First-principles data

tetragonal Zn2HgSSe2 (I-4m2, No. 119), neutral sulfur self-interstitial, 30-site supercell, all Δμ = 0 relative to the elemental phases
functional: DFT (r2SCAN)
ΔEf: 1.23 eV

orthorhombic GaAgMg2Se2S2 (Fmm2, No. 42)
functional: RS-DDH
optical transition energy (median): 7.303 eV

ScTi7As8 (Cm)
functional: DFT (r2SCAN)
calculated band gap Eg: 0.00 eV

NaBH4 (P42/nmc), (110) surface, 9.0 Å film
functional: GW (G₀W₀@r2SCAN)
remark: doubtful
calculated band gap Eg: 9.68 eV

orthorhombic GaIn7P4As4 (Pmm2, No. 25), sulfur-on-arsenic substitution (next to 4 In), on 1 of 8 sublattice sites
functional: MACE-MPA-0 (machine-learned potential)
substitutional energy: -0.32 eV

tetragonal BiAg2SbF8 (I4/mmm, No. 139)
functional: hybrid DFT (HSE06)
atomic volume: 15.2 Å³ per atom

tetragonal Ni3IrZr2Si4 (P-4m2, No. 115), hafnium-on-zirconium substitution, on 1 of 8 sublattice sites
functional: hybrid DFT (HSE06)
substitutional energy: 0.40 eV

cubic Al2ScLa (Fm-3m, No. 225), neutral vacancy on the aluminum sublattice, 64-site supercell, all Δμ = 0 relative to the elemental phases
functional: DFT (r2SCAN)
ΔEf: 1.11 eV

trigonal InB3N4(11-20) slab (P3m1, No. 156), 5.5 Å thick film
functional: DFT (PBEsol)
remark: doubtful: the cells may differ in a second way, such as a distortion that only some of them made, so their differences needn't come from the stated change
conduction band minimum below the vacuum level: 4.19 eV

rhombohedral Bi2AsTe (R-3m, No. 166), neutral vacancy on the bismuth sublattice, 32-site supercell, all Δμ = 0 relative to the elemental phases
functional: DFT (PBEsol)
ΔEf: 0.28 eV

BaMnO3 (R3m), neutral Mn vacancy (site 3 of 3), 30-atom cell
functional: DFT (PBEsol)
total magnetization of the cell: 5 μB
maximum local spin moment: 2.285 μB

cubic Co2La (Fd-3m, No. 227), aluminum-on-cobalt substitution, on 1 of 16 sublattice sites
functional: DFT (r2SCAN)
maximum local spin moment: 1.157 μB

rhombohedral potassium niobium oxide (R3m, No. 160), cobalt-on-niobium substitution, on 1 of 7 sublattice sites
functional: r2SCAN+rVV10
total magnetization of the cell: 4 μB
maximum local spin moment: 2.545 μB

tetragonal Cu2YLaO2Te2 (P4mm, No. 99), bromine-on-tellurium substitution (site 1 of 2), on 1 of 8 sublattice sites
functional: SG4
substitutional energy: 0.45 eV

CsYIn2Cl6 (R3), neutral Y-on-In antisite (site 2 of 2), 30-atom cell
functional: MS0
total magnetization of the cell: 2 μB
maximum local spin moment: 0.620 μB

Ga3AlN4 (Fmm2), Sn substituting for Al, 1 in 4
functional: DFT (r2SCAN)
substitutional energy: 5.37 eV

HfV3Ga2N2 (P3m1), C substituting for N (next to 3 Hf and 3 V), 1 in 8
functional: DFT (r2SCAN)
remark: doubtful: the cell isn't fully relaxed
density of electronic states g(E) within roughly 0.4 eV on either side of the Fermi level: 0.589 states/eV per atom
spin polarization P close to the Fermi level: 14.70 %
total magnetization of the cell: 3.245 μB
maximum local spin moment: 1.023 μB

tetragonal SnRb2Br2Cl4 (I4/mmm, No. 139)
functional: r2SCAN+D3(BJ)-ATM
highest Γ-point phonon frequency of the simulation cell: 300.9 1/cm
formation energy referenced to the Fm-3m phases of Rb2SnBr6 and Rb2SnCl6: 4.509 meV per atom

cubic Pd2ZrMg (Fm-3m, No. 225)
functional: PET-MAD-S 1.6 (machine-learned potential)
E_form: -0.69 eV atom⁻¹

cubic Mn4HfSc (F-43m, No. 216), vanadium-on-manganese substitution, on 1 of 16 sublattice sites
functional: DFT (PBEsol)
remark: doubtful: the average over energy may be far from the value at the Fermi level itself, and can even change the other way
spin polarization P close to the Fermi level: 18.26 %

tetragonal Al4CuRu3 (P4/mmm, No. 123)
functional: DFT (r2SCAN)
a-axis length: 4.193 angstrom
cell length c: 5.994 angstrom

GaAl3Sb4 (Pmm2), As substituting for Sb (next to 3 Al and 1 Ga), 1 in 16
functional: DFT (PBEsol)
substitutional energy: -0.42 eV

Zr3Se4Te2, sulfur-on-tellurium substitution in a sheet, 25% S-doped
functional: HISS
conduction band minimum below the vacuum level: 4.94 eV

Ca5Al4 (C2/m), neutral Al vacancy (next to 2 Al), 36-atom cell
functional: DFT (PBEsol)
density of electronic states g(E) within roughly 0.4 eV on either side of the Fermi level: 0.738 states/eV per atom

ZnMoO4 (C2/m), neutral Zn vacancy (site 2 of 2), 24-atom cell, from the pure elements
functional: MS-B86bl
remark: doubtful: it includes the strain energy of another functional's geometry
ΔEf: 4.66 eV

tetragonal NbTiSb(001) slab (P4/nmm, No. 129), 17.6 Å thick film
functional: DFT (r2SCAN)
calculated band gap Eg: 0.00 eV

tetragonal Ni2SrSb2 (P4/nmm, No. 129), neutral vacancy on the nickel sublattice (4-fold site), 30-atom simulation cell
functional: hybrid DFT (HSE06)
density of electronic states g(E) within roughly 0.4 eV on either side of the Fermi level: 0.446 states/eV per atom

Ni7In3 (C2/m), (010) surface, 3.8 Å film
functional: hybrid DFT (HSE06)
remark: doubtful: the average over energy may be far from the value at the Fermi level itself, and can even change the other way
density of electronic states g(E) within roughly 0.2 eV on either side of the Fermi level: 0.436 states/eV per atom

monoclinic Ti2CoS4(001) slab (C2/m, No. 12), 15.3 Å thick film
functional: DFT (LDA)
density of electronic states g(E) within roughly 0.2 eV on either side of the Fermi level: 0.576 states/eV per atom

cubic NiInSb(110) slab (F-43m, No. 216), 10.9 Å thick film
functional: DFT (r2SCAN)
density of electronic states g(E) within roughly 0.2 eV on either side of the Fermi level: 0.347 states/eV per atom

ScSb (P63/mmc), (11-20) surface, 4.1 Å film
functional: hybrid DFT (HSE06)
remark: doubtful: this k-mesh is coarse for a metal
conduction band minimum below the vacuum level: 4.65 eV

cubic AgPdSc2(110) slab (Fm-3m, No. 225), 7.0 Å thick film
functional: DFT (r2SCAN)
density of electronic states g(E) within roughly 0.2 eV on either side of the Fermi level: 0.802 states/eV per atom